DFT results

DFT-r2SCAN predicts that hexagonal Hf3B2Bi [P6_3/mmc] has a quadrupole coupling size (Bi) of 679 MHz and a highest NQR line (Bi) of 113 MHz. DFT-r2SCAN gives tetragonal Ca2YMgO [P4/mmm] a quadrupole coupling size (O) of 1.32 MHz and a highest NQR line (O) of 0.397 MHz. r2SCAN+U+rVV10 predicts that monoclinic CsSrVI6 [C2] has a quadrupole coupling size (Sr) of 16.0 MHz, a highest NQR line (Sr) of 2.61 MHz, a field gradient Vzz (V) of 6.95 ×10²¹ V/m², a field gradient's asymmetry (V) of 0.08, a quadrupole coupling size (V) of 8.74 MHz and a highest NQR line (V) of 1.87 MHz. DFT-r2SCAN gives rhombohedral MgHf2ZrIr4 [R-3m] a quadrupole coupling size (Hf) of 72.7 MHz, a highest NQR line (Hf) of 15.6 MHz, a field gradient Vzz (Zr) of -0.66 ×10²¹ V/m², a field gradient's asymmetry (Zr) of 0.00, a quadrupole coupling size (Zr) of 2.81 MHz and a highest NQR line (Zr) of 0.844 MHz. DFT-r2SCAN gives CaSc2Ni3 [P4/mmm] a quadrupole coupling size (Sc) of 7.74 MHz and a highest NQR line (Sc) of 1.66 MHz. DFT-r2SCAN predicts that rhombohedral La2Ni15Cu2 [R-3m] has a quadrupole coupling size (Cu) of 16.2 MHz and a highest NQR line (Cu) of 8.11 MHz. r2SCAN+U gives YCu3O2(SeO3)2Cl [Pmmn] a quadrupole coupling size (Cl) of 10.0 MHz and a highest NQR line (Cl) of 5.01 MHz. DFT-r2SCAN gives RaZnOS [Cmcm] a quadrupole coupling size (S) of 12.9 MHz and a highest NQR line (S) of 7.31 MHz. r2SCAN+U predicts that orthorhombic BiCr2GeO8 [Cmmm] has a quadrupole coupling size (Cr) of 9.25 MHz, a highest NQR line (Cr) of 4.96 MHz, a field gradient Vzz (Ge) of 3.73 ×10²¹ V/m², a field gradient's asymmetry (Ge) of 0.49, a quadrupole coupling size (Ge) of 17.7 MHz and a highest NQR line (Ge) of 2.89 MHz. r2SCAN+U gives tetragonal Li2SrCoO4 [I-42m] a quadrupole coupling size (Sr) of 5.65 MHz, a highest NQR line (Sr) of 0.942 MHz, a field gradient Vzz (Co) of -0.99 ×10²¹ V/m², a field gradient's asymmetry (Co) of 0.00, a quadrupole coupling size (Co) of 10.1 MHz and a highest NQR line (Co) of 2.16 MHz. DFT-r2SCAN gives Ti6AlSb [Amm2] a quadrupole coupling size (Sb) of 43.6 MHz and a highest NQR line (Sb) of 12.1 MHz. r2SCAN+rVV10 predicts that triclinic C20H22AuF6N2O6Sb [P-1] has a quadrupole coupling size (Sb) of 13.4 MHz and a highest NQR line (Sb) of 3.58 MHz. r2SCAN+rVV10 gives monoclinic SrMgSn2Cl8 [P2/m] a quadrupole coupling size (Mg) of 0.795 MHz, a highest NQR line (Mg) of 0.211 MHz, a field gradient Vzz (Sn) of 1.21 ×10²¹ V/m² and a field gradient's asymmetry (Sn) of 0.80. DFT-r2SCAN gives Sr2Pd3GeSb4 [P-4m2] a quadrupole coupling size (Ge) of 49.0 MHz and a highest NQR line (Ge) of 8.16 MHz. DFT-r2SCAN predicts that tetragonal LaNiAgGe2 [I-4m2] has a quadrupole coupling size (Ni) of 2.04 MHz, a highest NQR line (Ni) of 1.02 MHz, a field gradient Vzz (Ag) of 0.15 ×10²¹ V/m², a field gradient's asymmetry (Ag) of 0.00, a field gradient Vzz (Ge) of 7.10 ×10²¹ V/m² and a field gradient's asymmetry (Ge) of 0.30. DFT-r2SCAN predicts that Ca2LaIrO6 [P21/c] has a quadrupole coupling size (La) of 79.9 MHz and a highest NQR line (La) of 16.6 MHz.